Within PET-OMAD-S (machine-learned potential), A15 V<sub>3</sub>Sb (remark: without LO-TO splitting) is found to have a maximum zone-center phonon frequency (no LO-TO splitting) of 276 1/cm.